HSE06 predicts that C on N's site in Ca3BN3 (P4/mmm) (site 2g at 0 0 0.33) has a transition level above valence band (0/-1) of 0.05 eV and a transition level below conduction band (0/-1) of 1.28 eV.
HSE06 gives a C_N-V_N pair in cubic BN (remark: C_N–v_N can rearrange into a lower defect) a transition level above valence band (-1/-2) of 5.32 eV and a transition level below conduction band (-1/-2) of 0.48 eV.
HSE06 gives Li_Hg in BeHg4Se5 (#82) a transition level above valence band (0/-1) of 0.01 eV and a transition level below conduction band (0/-1) of 0.60 eV.
HSE06 gives Li on Zn's site in ilmenite-type ZnTiO3 (R-3) a transition level above valence band (+1/-1) of 0.86 eV and a transition level below conduction band (+1/-1) of 4.02 eV.
HSE06 gives O_i in PdLi2O2 (#71) (remark: further charges may be stable) a transition level above valence band (0/-1) of 1.90 eV and a transition level below conduction band (0/-1) of 1.29 eV.
r²SCAN+rVV10 with HSE06 band edges predicts that In vacancy in ScInSe2 (R3m) has a transition level above valence band (0/-1) of 0.00 eV and a transition level below conduction band (0/-1) of 0.39 eV.
HSE06 predicts that Li_Sr in Al2Sr3As4 (#15) (at (0, 0.1, 0.25) on a 4e lattice site) has a transition level above valence band (+1/-1) of 0.13 eV and a transition level below conduction band (+1/-1) of 1.65 eV.
HSE06 gives La_Zn in AlZnLa3S7 (#173) a transition level above valence band (+1/0) of 2.75 eV, a transition level below conduction band (+1/0) of 0.56 eV, a transition level above valence band (0/-1) of 2.78 eV and a transition level below conduction band (0/-1) of 0.53 eV.